{"compound": "δ-AuSn", "space_group": "P63/mmc", "method": "PBE", "density of electronic states g(E) within roughly 0.4 eV on either side of the Fermi level [states/eV per atom]": 0.343}